When La2CuScS5 (Pnma) is calculated with r2SCAN shifted to the HSE06 gap, the long-wavelength limit of the optical refractive index n∞ is 2.71, the optical permittivity ε_opt is 7.35, the RI at 589 nm is 2.97, the long-wavelength Δn is 0.032, the refractive-index anisotropy at 589 nm is 0.051 and the optical absorption edge at 1 μm⁻¹ (direct transitions only) is 2.15 eV. When Sr2PtCl8 (C2/m) is calculated with r2SCAN+rVV10 shifted to the HSE06 gap, the long-wavelength limit of the optical refractive index n∞ is 1.86, the optical permittivity ε_opt is 3.46, the RI at 589 nm is 1.93, the long-wavelength Δn is 0.047, the refractive-index anisotropy at 589 nm is 0.059 and the Abbe coefficient is 16. We ran r2SCAN+rVV10 shifted to the HSE06 gap on C15H9NO3 (P2_1) and found that its long-wavelength limit of the optical refractive index n∞ is 1.93, its optical permittivity ε_opt is 3.74, its RI at 589 nm is 2.07, its long-wavelength Δn is 0.617, its refractive-index anisotropy at 589 nm is 0.768 and its optical absorption edge at 1 μm⁻¹ (direct transitions only) is 2.72 eV. When Sn4I7Br (P3m1) is calculated with r2SCAN+rVV10 shifted to the HSE06 gap, the long-wavelength limit of the optical refractive index n∞ is 2.59, the optical permittivity ε_opt is 6.73, the RI at 589 nm is 2.87, the long-wavelength Δn is 0.065, the refractive-index anisotropy at 589 nm is 0.094 and the optical absorption edge at 1 μm⁻¹ (direct transitions only) is 2.62 eV. When HgNi2I6 (P-31m) is calculated with r2SCAN+U+rVV10 shifted to the HSE06 gap, the long-wavelength limit of the optical refractive index n∞ is 2.45, the optical permittivity ε_opt is 6.00, the RI at 589 nm is 2.71, the long-wavelength Δn is 0.105, the refractive-index anisotropy at 589 nm is 0.139 and the optical absorption edge at 1 μm⁻¹ (direct transitions only) is 2.41 eV. We ran r2SCAN+U shifted to the HSE06 gap on Rb3Mn2PaO8 (C2) and found that its long-wavelength limit of the optical refractive index n∞ is 1.97, its optical permittivity ε_opt is 3.88, its RI at 589 nm is 2.12, its long-wavelength Δn is 0.119, its refractive-index anisotropy at 589 nm is 0.118 and its optical absorption edge at 1 μm⁻¹ (direct transitions only) is 2.38 eV. When BaFeMo2O8 (C2/m) is calculated with r2SCAN+U shifted to the HSE06 gap, the long-wavelength limit of the optical refractive index n∞ is 1.97, the optical permittivity ε_opt is 3.90, the RI at 589 nm is 2.07, the long-wavelength Δn is 0.031, the refractive-index anisotropy at 589 nm is 0.064 and the optical absorption edge at 1 μm⁻¹ (direct transitions only) is 2.50 eV. When Ba2HgS3 (Pnma) is calculated with r2SCAN+rVV10 shifted to the HSE06 gap, the long-wavelength limit of the optical refractive index n∞ is 2.38, the optical permittivity ε_opt is 5.68, the RI at 589 nm is 2.58, the long-wavelength Δn is 0.063, the refractive-index anisotropy at 589 nm is 0.102 and the optical absorption edge at 1 μm⁻¹ (direct transitions only) is 2.44 eV.